First-principles data

| crystal | case | theory | remark | segregation energy from the same sort of site in bulk TiSi2 (negative if bound) (most stable site) [eV] |
|---|---|---|---|---|
| P substituting for Si at the (011) twin boundary in C54 TiSi2 | 0.88 solute atoms per nm², with a the shortest axis and c the longest | r2SCAN | not checked against measurements; the solute's site lies off the boundary plane | 0.03 |